DFT results

formula	case	functional	remark	energy of formation from CH4(g), H2O(g) and H2(g) [eV]	adsorption energy relative to that on the clean surface (positive = destabilized) [eV]
CH3CHOH on CH3-precovered Ru(0001) (5.9 CH3/nm²)	periodic surface cell of 1.02 square nanometres	r²SCAN+rVV10//rev-vdW-DF2	the same calculation in rev-vdW-DF2 missed its lab check on clean surfaces	1.80	0.56
CH3CH2O on CH2CHCHCH2-precovered Mo(110) (1.8 CH2CHCHCH2/nm²)	periodic surface cell of 1.12 square nanometres	rev-vdW-DF2	this method missed its lab check on clean surfaces; the layer has a lower arrangement that the search missed	-0.06	0.10